r2SCAN meta-GGA predicts that a regular C-C bond with added H near the interface of SiO2 on the polar faces of 4H-SiC (model 4) (1.1 Å inside 4H-SiC from interface 1, SiO2/4H-SiC on the (0001) Si face) (remark: one site in one model; shallow levels aren't counted; the passivant doesn't stay bonded at the defect; the defect moves or rebonds away from this site) has a stable charge with the Fermi level at the VBM of 4H-SiC of 1 e and a stable charge with the Fermi level at the CBM of 4H-SiC of -1 e.